DFT results

Task: estimate the DFT (r2SCAN) result for amorphous Hf0.6Ta0.4O2.2 on Ga2AsP (remark: a learned potential made the glass; this method failed its lab check).
Answer: density of the insulating layer 7.970 g/cm³ and insulator ε_∞ 3.970

Task: estimate the r2SCAN+rVV10 result for Pm-3m LaSn3(110) on F-43m CdS(110).
Answer: shortest interatomic distance across the interface 2.75 angstrom and interfacial dipole shift -1.40 eV

Q: What does r2SCAN with hybrid band edges give for amorphous Ca0.7Y0.3O1.15 on 4H-SiC (remark: a learned potential made the glass; this method failed a lab check: barrier for electrons)?
A: The conduction band offset (Ca0.7Y0.3O1.15 relative to 4H-SiC) is -0.983 eV.

Q: What does r2SCAN+rVV10 give for InSb (110) (F-43m) on Sr3Ti2O7 (001) (I4/mmm)?
A: The work of separation is 0.41 J/m^2, the shortest interatomic distance across the interface is 2.10 angstrom and the interfacial dipole shift is 1.82 eV.